## Si(110), with one H on each top Si atom, after adsorbing 1.6 HF per nm², removal of one surface atom as SiHF2(g), 1.25 nm² cell
r2SCAN+rVV10 results
remark: not checked against measurements; a rebuilt layer, which a real surface needn't reach; an upper bound
E_removal (easiest site found, any ligands from the surface): 2.97 eV

## initially clean Al(111) after adsorption of 1.2 I atoms per nm², removal of one surface atom as Al(g), 0.83 nm² cell
r2SCAN+rVV10 results
remark: not checked against measurements; an upper bound
E_removal (easiest site found, any ligands from the surface): 4.11 eV